| compound | space group | system | theory | calculated E_gap [eV] | experiment |
|---|---|---|---|---|---|
| rhombohedral Al1 As1 Ga4 P4 | R3m | - | DFT-r2SCAN | 1.6 | - |
| anatase hafnium(IV) oxide | - | - | HSE06@PBE | 6.3 | HfO2 (phase not stated): band gap 5.8 eV (approximate value) |
| WSeO6 | Cmm2 | on the lattice of WMoO6 | DFT-PBEsol | 0.0 | - |
| hexagonal Al1 Ga1 In2 O6 | P-6m2 | (11-20) biaxial strain, ε = -1% | HSE06@PBE | 3.5 | - |